| Compound | Case | Theory | Remark | Result |
|---|---|---|---|---|
| N on O's site in amorphous InGaZnO4 | charge -1, as a nitride ion, with N bonded to Ga at 1.83 Å, In at 2.06 Å, In at 2.12 Å, In at 2.17 Å | r²SCAN | a learned potential made the glass | maximum harmonic wavenumber ν̃_max of the defect atoms, host held fixed 839 cm^-1; atoms-in-molecules (AIM) charge on that nitrogen atom -1.58 e |
| interstitial O in amorphous In-Ga oxide (In:Ga = 1:1) | charge -2, as an oxide ion, with O bonded to Ga at 1.97 Å, Ga at 2.04 Å, In at 2.19 Å, In at 2.25 Å | r²SCAN | a learned potential made the glass | maximum harmonic wavenumber ν̃_max of the defect atoms, host held fixed 561 cm^-1; atoms-in-molecules (AIM) charge on that oxygen atom -1.33 e |
| one F atom replacing one O atom in amorphous In-Ga-Zn oxide (In:Ga:Zn atomic ratio 2:1:2) | charge +1, as a fluoride ion, with F bonded to In at 2.15 Å, Zn at 2.22 Å, In at 2.39 Å | r²SCAN | a learned potential made the glass | maximum harmonic wavenumber ν̃_max of the defect atoms, host held fixed 348 cm^-1; atoms-in-molecules (AIM) charge on that fluorine atom -0.80 e |
| substitutional nitrogen impurity (N_O) in an amorphous oxide of Ga and Zn in the atomic ratio 2:1 | charge -1, as a nitride ion, with N bonded to Ga at 1.92 Å, Ga at 1.95 Å, Ga at 1.97 Å, Ga at 1.97 Å | r²SCAN | a learned potential made the glass | maximum harmonic wavenumber ν̃_max of the defect atoms, host held fixed 684 cm^-1; atoms-in-molecules (AIM) charge on that nitrogen atom -1.64 e |